DFT results

Within r2SCAN+rVV10, In3Ga3WO12 (R3) (+2% biaxial strain in the (0001) plane, other dimensions held) is found to have an energy relative to the unstrained cell of 7.707 meV/atom and a mean in-plane stress, positive in tension of 5.873 GPa.

SmNiFeGa2 (#119) was studied in MACE-MPA-0 (machine-learned potential) (remark: not the ground state), where its shear modulus (Hill average) equals 23.75 GPa, its Young's modulus (Hill average) equals 64.33 GPa, its elastic constant C11 equals 110.5 GPa, its elastic constant C12 equals 42.02 GPa, its elastic constant C13 equals 65.88 GPa and its elastic constant C33 equals 94.55 GPa.